DFT results

| formula | case | method | remark | result |
|---|---|---|---|---|
| amorphous Si3N4 film surface with NH2 and NH site densities of 4.3 and 4.3 nm⁻², respectively | reaction N-H* + HfI4 → N-HfI3* + HI, 1.16 nm² slab cell, gas phase at 10 Pa | transition-state theory on optB88-vdW//r2SCAN+rVV10 | not checked against measurements; its edge-sharing tetrahedra may be unusually reactive; one patch of a glass that a learned potential made; other bonds change too; the adsorbed by-product has given its proton to another atom; the slab has a lower form | Arrhenius desorption energy E_des of the gaseous product, T = 250 °C 0.81 eV; 250 °C desorption rate constant of the gaseous product, as log10(k/s⁻¹) 8.1 |
| bare Cu(111) surface | reaction [C4H10N]* + HfCl4 → Cl* + [C4H10N]HfCl3 at a full inhibitor layer of butylamine (bound by BuNH2 → C4H10N* + ½ H2; 6.1 per nm²), less one molecule per cell,, 1.48 nm² slab cell, gas phase at 10 Pa | transition-state theory on r2SCAN+rVV10 | not checked against measurements; with estimated vibrations | Arrhenius desorption energy E_des of the gaseous product, T = 250 °C 0.72 eV; log10 A (s⁻¹) for desorption of the gaseous product at 250 °C 18.9; 250 °C desorption rate constant of the gaseous product, as log10(k/s⁻¹) 11.9 |
| amorphous SiO2 surface with an OH density of 4.1 nm⁻² | reaction O-H* + HfCl4 → O-HfCl3* + HCl at a full inhibitor layer of butanoic acid (bound by nPrCOOH + OH* → C4H7O2* + H2O; 3.4 per nm²), less one molecule per cell,, 1.45 nm² slab cell, gas phase at 10 Pa | transition-state theory on r2SCAN+rVV10 | not checked against measurements; one patch of a glass that a learned potential made; the separated products may be too high; the slab has a lower form; with estimated vibrations | Arrhenius desorption energy E_des of the gaseous product, T = 250 °C 0.52 eV; log10 A (s⁻¹) for desorption of the gaseous product at 250 °C 15.6; 250 °C desorption rate constant of the gaseous product, as log10(k/s⁻¹) 10.6 |
| W native oxide, modeled as a-WO3 with 4.1 OH/nm² | reaction O-H* + Hf(OtBu)4 → O-Hf(OtBu)3* + tBuOH (Hf(OtBu)4 = tetrakis(tert-butoxo)hafnium), 1.46 nm² slab cell, gas phase at 10 Pa | transition-state theory on optB88-vdW//r2SCAN+rVV10 | not checked against measurements; an upper limit; one patch of a glass that a learned potential made | Arrhenius desorption energy E_des of the gaseous product, T = 250 °C 1.30 eV; 250 °C desorption rate constant of the gaseous product, as log10(k/s⁻¹) 6.3 |
| amorphous Al2O3 surface with an OH density of 7.2 nm⁻² | reaction OH* + ethanedithiol → C2H5S2* + H2O (ethanedithiol = 1,2-ethanedithiol), 1.11 nm² slab cell, gas phase at 10 Pa | transition-state theory on optB88-vdW//r2SCAN+rVV10 | not checked against measurements; one patch of a glass that a learned potential made; the slab has a lower form | Arrhenius desorption energy E_des of the gaseous product, T = 250 °C 0.46 eV; 250 °C desorption rate constant of the gaseous product, as log10(k/s⁻¹) 12.5 |
| amorphous HfO2 surface with an OH density of 6.7 nm⁻² | reaction OH* + nPrCOOH → C4H7O2* + H2O (nPrCOOH = butanoic acid), 1.19 nm² slab cell, gas phase at 10 Pa | transition-state theory on optB88-vdW//r2SCAN+rVV10 | not checked against measurements; an upper limit; one patch of a glass that a learned potential made; other bonds change too; with estimated vibrations | Arrhenius desorption energy E_des of the gaseous product, T = 250 °C 0.94 eV; 250 °C desorption rate constant of the gaseous product, as log10(k/s⁻¹) 7.3 |
| hydroxylated monoclinic ZrO2(-111), with 4.5 bridging OH per nm² | reaction O-H* + MoO2Cl2 → O-MoO2Cl* + HCl at a full inhibitor layer of bis(dimethylamino)dimethylsilane (bound by SiMe2(NMe2)2 + H* → SiC4H12N* + C2H7N; 2.3 per nm²), less one molecule per cell,, 1.33 nm² cell, gas at 10 Pa | transition-state theory on HSE06-D3(BJ)//r2SCAN+rVV10 | not checked against measurements; with estimated vibrations | Arrhenius desorption energy E_des of the gaseous product, T = 400 °C 0.36 eV; 400 °C desorption rate constant of the gaseous product, as log10(k/s⁻¹) 12.5 |
| Si(100)-(2×1), with one NH2 and one H on each dimer, and every NH2 on the same side of the row | reaction N-H* + SiMe3(NMe2) → N-SiMe3* + HNMe2 (SiMe3(NMe2) = (dimethylamino)trimethylsilane), 1.18 nm² cell, gas at 10 Pa | transition-state theory on r2SCAN+rVV10 | not checked against measurements | Arrhenius desorption energy E_des of the gaseous product, T = 250 °C 0.30 eV; log10 A (s⁻¹) for desorption of the gaseous product at 250 °C 15.6; 250 °C desorption rate constant of the gaseous product, as log10(k/s⁻¹) 12.8 |
| TiN(111) ending in a complete oxygen layer at the would-be nitrogen sites, with every third O atom bonded to H | reaction O-H* + HfI4 → O-HfI3* + HI, 0.93 nm² slab cell, gas phase at 10 Pa | transition-state theory on rev-vdW-DF2//r2SCAN+rVV10 | not checked against measurements | Arrhenius desorption energy E_des of the gaseous product, T = 250 °C 0.26 eV; 250 °C desorption rate constant of the gaseous product, as log10(k/s⁻¹) 12.2 |
| amorphous Ta2O5 surface with an OH density of 4.7 nm⁻² | reaction C2H3O2* + H2O → AcOH + OH* at a full inhibitor layer of acetic acid (bound by AcOH + OH* → C2H3O2* + H2O; 3.9 per nm²), 1.27 nm² slab cell, gas phase at 10 Pa | transition-state theory on HSE06-D3(BJ)//r2SCAN+rVV10 | r2SCAN+rVV10 missed its lab check on layers' densities and losses; one patch of a glass that a learned potential made; the reference surface relaxed to a lower form; the slab has a lower form | Arrhenius desorption energy E_des of the gaseous product, T = 250 °C 1.33 eV; 250 °C desorption rate constant of the gaseous product, as log10(k/s⁻¹) 5.1; log10 of the reactive sticking coefficient at 250 °C -4.6 |
| bare W(110) surface | reaction [C2H5S]* + HfCl4 → Cl* + [C2H5S]HfCl3 at a full inhibitor layer of diethyl disulfide (bound by Et2S2 → 2 C2H5S*; 2.7 per nm²), 1.48 nm² slab cell, gas phase at 10 Pa | transition-state theory on r2SCAN+rVV10 | not checked against measurements; with estimated vibrations | Arrhenius desorption energy E_des of the gaseous product, T = 250 °C 1.30 eV; log10 A (s⁻¹) for desorption of the gaseous product at 250 °C 19.6; 250 °C desorption rate constant of the gaseous product, as log10(k/s⁻¹) 7.1 |
| Cu2O(100) with 5.6 bridging OH/nm² (model of native copper oxide) | reaction Ru(tmm)(CO)3 → Ru(tmm)(CO)2* + CO (Ru(tmm)(CO)3 = tricarbonyl(trimethylenemethane)ruthenium), 1.43 nm² slab cell, gas phase at 10 Pa | transition-state theory on r2SCAN+rVV10 | not checked against measurements | Arrhenius desorption energy E_des of the gaseous product, T = 250 °C 0.55 eV; log10 A (s⁻¹) for desorption of the gaseous product at 250 °C 15.8; 250 °C desorption rate constant of the gaseous product, as log10(k/s⁻¹) 10.5 |
| bare Ru(0001) surface | reaction C4H10N* + H2O → BuNH2 + OH* at a full inhibitor layer of butylamine (bound by BuNH2 → C4H10N* + ½ H2; 2.5 per nm²), 1.57 nm² slab cell, gas phase at 10 Pa | transition-state theory on rev-vdW-DF2//r2SCAN+rVV10 | r2SCAN+rVV10 missed its lab check on layers' densities and losses | Arrhenius desorption energy E_des of the gaseous product, T = 250 °C 1.09 eV; 250 °C desorption rate constant of the gaseous product, as log10(k/s⁻¹) 7.3 |
| 4H-SiC(0001), with one OH on each top Si atom | reaction O-H* + MoF6 → O-MoF5* + HF, 0.98 nm² cell, gas at 10 Pa | transition-state theory on rev-vdW-DF2//r2SCAN+rVV10 | not checked against measurements; on the hexagonally stacked one of this polytype's two terraces | Arrhenius desorption energy E_des of the gaseous product, T = 250 °C 0.33 eV; 250 °C desorption rate constant of the gaseous product, as log10(k/s⁻¹) 12.5 |
| AlN(0001) with 3/4 ML NH2 and 1/4 ML NH3 on the top-layer Al atoms | reaction N-H* + HfCp2Me2 → N-Hf(C5H5)2Me* + CH4 (HfCp2Me2 = bis(cyclopentadienyl)dimethylhafnium), 1.00 nm² slab cell, gas phase at 10 Pa | transition-state theory on optB88-vdW//r2SCAN+rVV10 | not checked against measurements; the polar slab has an unscreened field; with estimated vibrations | Arrhenius desorption energy E_des of the gaseous product, T = 250 °C 0.28 eV; 250 °C desorption rate constant of the gaseous product, as log10(k/s⁻¹) 11.5 |
| amorphous TiO2 surface with an OH density of 4.1 nm⁻² | reaction O-H* + Ru(EtCp)2 → O-Ru(EtCp)* + EtCpH (Ru(EtCp)2 = bis(ethylcyclopentadienyl)ruthenium) at a full inhibitor layer of bis(dimethylamino)dimethylsilane (bound by SiMe2(NMe2)2 + H* → SiC4H12N* + C2H7N; 2.0 per nm²), less one molecule per cell,, 1.46 nm² slab cell, gas phase at 10 Pa | transition-state theory on rev-vdW-DF2//r2SCAN+rVV10 | not checked against measurements; one patch of a glass that a learned potential made; with estimated vibrations | Arrhenius desorption energy E_des of the gaseous product, T = 250 °C 1.36 eV; 250 °C desorption rate constant of the gaseous product, as log10(k/s⁻¹) 5.1 |